Simulation summary

Crystal & Space group & Case & Method & Result \\
\hline
FeVO3 & R-3 & - & r2SCAN+U & computed E_g^dir 0.76 eV \\
CI3Y3 & C2/m, #12 & - & r²SCAN & net spin moment 0.13 μ_B/atom \\
Li2MgSiO4 (lithium magnesium orthosilicate) & I-42m, #121 & start: r²SCAN & GW (G0W0 from r2SCAN) & computed band-gap energy 8.31 eV \\
VO2 (vanadium(IV) oxide) & Pca21, #29 & - & r2SCAN+U fit to orders, Monte Carlo & T_C (energy-mapping method) 248 K \\
AlMn2O8Ti3 & R-3m, #166 & - & r²SCAN & net spin moment 0.50 μ_B/atom \\
HgPo2Zn & P41212, #92 & no spin & r2SCAN+rVV10 & density ρ 7.85 g cm⁻³; cohesive energy (E_coh) 1.91 eV/atom; density of states at the Fermi level 0.005 per eV per atom \\
C2TaV2 & P63/mmc, #194 & no spin & r²SCAN & computed band-gap energy 0.00 eV \\
Cr2OsO6 & P42/mnm & - & r2SCAN+U & V/N 10.1 A^3/atom \\
F6ReSr & Fm-3m, #225 & - & r²SCAN & current spin polarization along the optimal direction 0.0 %; largest altermagnetic band splitting 0.00 eV; mean altermagnetic band splitting 0.000 eV \\
BiPtTe & P213, #198 & - & r²SCAN & V/N 25.3 A^3/atom \\
B4SnTi2V & P-6m2, #187 & - & r²SCAN & density ρ 5.92 g cm⁻³; energy above the lowest-energy combination of other phases 105 meV per atom; cohesive energy (E_coh) 6.06 eV/atom; density of states at the Fermi level 0.41 per eV per atom \\
Ba2CsI6Tl & Pmn21, #31 & - & GGA-PBE & net spin moment 0.00 μ_B/atom \\